Calculated properties

r²SCAN+rVV10 run on Hf(NEtMe)4 adsorbed on α-cristobalite SiO2(101) with 4.9 Si-CH3 per nm², molecular adsorption, coverage 0.61 nm⁻² (remark: not checked against measurements) finished: electronic adsorption energy ΔE_ads, exothermic negative = -0.66 eV
ωB97M-V//r²SCAN+rVV10 run on AlMe2Cl adsorbed on Si(111), with one OH on each top Si atom, molecular adsorption, coverage 0.87 nm⁻² (remark: not checked against measurements; an idealized termination; counts from the monomer, though the vapour can be largely dimers) finished: electronic adsorption energy ΔE_ads, exothermic negative = -1.51 eV